Calculated properties

Na₃VO₃S (R3c) was studied in r²SCAN, where its magnetization M equals 0.00 μB/atom.
The (111) surface plane of TbSnGe (Cmcm) was studied in r²SCAN, where its surface energy equals 0.84 J m-2.
Within r2SCAN+rVV10, Zr₃SiN (Cmcm) is found to have a volume of 16.5 Å³/atom.
The (001) surface plane of Cs₂Rb₄O (I4/mmm) was studied in r²SCAN, where its WF equals 1.88 eV.
Within r²SCAN, PaSc₂ (R3̄m) is found to have a bulk modulus B of 67 GPa.
Within r2SCAN+rVV10, the (011) surface plane of VCr₂C₂ (Cmcm) (spin-paired calculation) is found to have a surface energy of 3.12 J m-2.
Within r2SCAN+rVV10, ScOs₂ (Fd3̄m) is found to have a ΔH_f of -0.32 eV per atom.
The (111) surface plane of VFe₄ (Fmmm) was studied in r²SCAN, where its surface energy equals 2.71 J m-2.
Pr₁₂Si₅Se₂₈ (P1) was studied in HSE06 (remark: 4f levels left out), where its calculated energy band gap equals 1.64 eV.
Ga₂ZrI₆ (R3̄) was studied in HSE06, where its calculated energy band gap equals 1.72 eV.
Within r²SCAN, the (211) surface plane of NiIr₈ (I4/mmm) (spin-paired calculation) is found to have a surface energy of 2.76 J m-2.
Nb2Se (P4/nmm) was studied in rev-vdW-DF2, where its ΔH_f equals -0.53 eV per atom.
Sr₂Pd₂Pt₂P₃ (I4̄m2) was studied in r²SCAN, where its density equals 8.50 g/cm3, its energy relative to the most stable decomposition products equals -4 meV per atom, its E_coh per atom equals 4.74 eV per atom and its electronic density of states at the Fermi level N(E_F) equals 0.33 per eV per atom.
SrMg₅P₄ (P3̄m1) was studied in HSE06, where its calculated energy band gap equals 1.88 eV.
Within HSE06, BaSeF (C2/m) is found to have a calculated smallest direct gap of 2.98 eV and a calculated E_g (with SOC) of 2.91 eV.
Sr₂CaTi₃O₉ (P4/mmm) was studied in r2SCAN+rVV10, where its electron DOS mass equals 2.12 m₀, its density of states effective mass of holes m_dh equals 5.13 m₀, its minimum CB to CB+1 separation ΔE_min around the CBM equals 0.00 eV, its lightest principal electron mass equals 0.66 m₀, its heaviest principal electron mass equals 0.72 m₀ and its energy separation between the CBM and the opposite-spin conduction band edge equals 0.00 eV.